Calculated properties

According to r²SCAN+rVV10, a surface Ta atom (bonded to 10 Ta, and to 2 C of the adsorbate; level with the adsorbate-free surface's top heavy atom) beside reacted C2H4 (split into C2H2 (on Ta) and 2 × H (on Ta)) on adsorbate-free Ta(110) (coverage 0.81 per nm²) (remark: other products may be lower) has a lower end of the Ta–Ta bond-length range of 2.78 Å, a length of the longest tantalum–tantalum bond of 3.37 Å and a Ta–C bond length to the adsorbate of 2.27 Å.